formula & space group & case & theory & remark & result & measured \\
\hline
tetragonal PbTiO3 & P4mm & - & r²SCAN & - & static dielectric constant 40.1 & static permittivity 200 (ceramic, approximate) \\
2H-moly disulfide & P6_3/mmc & temperature: 300 & r2SCAN+D4 & - & r2SCAN-BTE phonon thermal conductivity at 300 K, maximised over all directions 100.22 W m-1 K-1; average lattice thermal conductivity κL at 300 K without isotope scattering (Boltzmann transport equation, r2SCAN) 79.49 W m-1 K-1; four-phonon contribution to the total scattering rate of heat-carrying phonons at 300 K (BTE, r2SCAN) 2.0 %; thermal-conductivity-weighted median phonon mean free path at 300 K from r2SCAN BTE calculations 163.6 nm; lattice contribution to the thermal conductivity along a at 300 K (Boltzmann transport, r2SCAN functional) 100.22 W m-1 K-1; lattice thermal cond. κ_latt ∥ b (T = 300 K, r2SCAN, Boltzmann eq.) 100.22 W m-1 K-1 & thermal conductivity 50 W/(m K) (in the basal plane, bulk) \\
Zn2I3Br3 & C2 & - & r2SCANh, of the electrons alone, at long wavelengths & - & Δn 0.587; refr. index 1.957 & - \\
Th3PaC4 & C2/m & - & GGA-PBEsol & - & bulk modulus B0 145 GPa & - \\
Pb2Se11 & P2_1 & - & DEVSIM on a coarser mesh, from AMSET on HSE06's bands & - & on-state drain current per unit width of the ring's n-type FET 621 μA/μm; ring-oscillator PMOS drive current 743 μA/μm & - \\
VMn2Co3Ge3 & Pnma & - & r²SCAN & - & ΔEf -0.23 eV per atom & - \\
LiAlWSiN4 & R3m & - & r²SCAN & - & crystallographic density Dx 6.31 g/cm³; energy above the lowest-energy combination of other phases 97 meV atom⁻¹; E_coh 5.74 eV per atom & - \\
Hf10CuGa2Sb5 & Cm & - & r2SCAN+rVV10 & - & ΔEf -0.62 eV per atom & - \\
Rb4SnO4 & P212121 & - & r²SCAN & - & G 11.9 GPa; elastic modulus (E) 31.4 GPa & - \\
tricalcium dinitride & C2/m & temperature: 300 & r²SCAN & - & r2SCAN-BTE phonon thermal conductivity at 300 K, maximised over all directions 3.57 W m-1 K-1; average lattice thermal conductivity κL at 300 K without isotope scattering (Boltzmann transport equation, r2SCAN) 2.98 W m-1 K-1; four-phonon contribution to the total scattering rate of heat-carrying phonons at 300 K (BTE, r2SCAN) 14.2 %; thermal-conductivity-weighted median phonon mean free path at 300 K from r2SCAN BTE calculations 6.2 nm; lattice contribution to the thermal conductivity along a at 300 K (Boltzmann transport, r2SCAN functional) 3.00 W m-1 K-1; lattice thermal cond. κ_latt ∥ b (T = 300 K, r2SCAN, Boltzmann eq.) 3.57 W m-1 K-1 & - \\
Sc7As4Te3 & R-3m & - & GGA-PBEsol & - & bulk modulus B0 83 GPa & - \\
Mo2AlGe3 & C2 & gap: HSE06, wavelength: 365, period: 100, width: 30, height: 150 & Meep, on r2SCAN & a lower bound & WGP extinction ratio at 365 nm 67.6 dB & - \\
ZnNi(BO3)2 & R-3 & (10-14) surface, spin polarization neglected & r2SCAN+U & - & IP 7.68 eV & - \\
Ni4Be3Si2 & R-3m & - & GGA-PBEsol & - & G 83 GPa; elastic modulus (E) 216 GPa & - \\
CuWMoO7 & C2 & - & HSE & - & computed minimum vertical gap between the valence and conduction bands 2.97 eV & - \\
SrCu2SiTe4 & I-42m & temperature: 600, bands: hse06, carriers: electrons, doping: 19 & phonons at Γ and the response to a field (r2SCAN) & - & ε_static as supplied to AMSET 12.5; effective polar optical phonon energy 16 meV & - \\
Ni4BeSi & P4mm & - & r²SCAN & - & volume per atom 10.0 Å3/atom & - \\
Re3B & R-3c & - & r2SCAN, with independent particles & - & extinction coefficient κ of the film at a wavelength of 248 nm 3.23; 248 nm refractive index (RI) of the film 2.64 & - \\
BaIn4Se7 & Pc & - & HSEsol, of the electrons alone, at long wavelengths & - & refr. index 2.451; Δn 0.052 & - \\
ZnThN2 & R-3m & temperature: 300 & HSE & - & c-axis lattice thermal conductivity at 300 K from the Boltzmann transport equation with HSE06 23.00 W m-1 K-1 & - \\
AcCu2In & Fm-3m & - & r2SCAN+rVV10 & - & ΔEf -0.17 eV per atom & - \\
Sn(NH3)BrCl & Cm & - & rev-vdW-DF2 & - & volume per atom 18.1 Å3/atom & - \\
NiAs-type nickel monoantimonide & - & - & r²SCAN & - & magnetic moment 0.00 μ_B/atom & - \\
Zr2Os3Sb2 & R3m & - & r²SCAN & - & volume per atom 18.7 Å3/atom & - \\